{"formula": "Al–O cleavage reaction Al(OH)2(H2O)–OSi(OH)3 + HF + H3O⁺ in water (aluminum silicate cluster model)", "case": "1 M pre-complexed etchant, +3 explicit H2O, new metal-ligand bond forms first", "xc": "DLPNO-CCSD(T)/CBS//B3LYP-D4 plus ωB97M-V/SMD solvation", "remark": "this method missed its lab check; includes the metal's uptake of water; the metal may hold too few waters; forms with a further bridge, which can be much lower, were left out", "Gibbs energy of the product complex relative to the separated reactants (25 °C) [kJ/mol]": -78.4}